First-principles data

| formula | space group | system | theory | remark | result |
|---|---|---|---|---|---|
| TiTa2Nb3 intermetallic | P4/mmm, No. 123 | +1.5% axial strain in the [110] direction | HSE06 | - | min. optical phonon freq. at Γ (imag. as negative) 39.67 cm-1 |
| Ba3InN3 | P63/m | on the lattice of Ba3GaN3 | HISS | - | calculated energy gap 1.43 eV |
| BeZn4S2Se3 | R3m, No. 160 | - | HSE06 | - | calculated energy gap 2.75 eV |
| PdTa2S4Se2 | C2/m | - | r2SCAN+D3(BJ) | - | mean density of states in a window of roughly ±0.2 eV centred on EF 0.158 states/eV per atom |
| Si3Ge2Sn | P3m1 | -2.4% uniaxial strain along [0001] | PET-OMat-S (machine-learned potential) | - | mean atomic volume 23.4 Å^3/atom |
| vanadium tin telluride V4SnTe8 | F-43m, No. 216 | - | SevenNet-l3i5 (machine-learned potential) | - | min. optical phonon freq. at Γ (imag. as negative) 42.48 cm-1 |
| lanthanum germanide La3Ge | I4/mmm, No. 139 | using the La3Sn cell parameters | r2SCAN | doubtful | Drude plasma energy ħω_p along the c axis 3.840 eV |
| Pd3Zn intermetallic | Pm-3m, No. 221 | - | HSE06 | without LO-TO splitting | highest optical phonon frequency at Γ 218 cm-1 |